Simulation summary

Mg3AgIn2 [P4/mmm] by DFT (r2SCAN) => N(E_F) 0.36 per eV per atom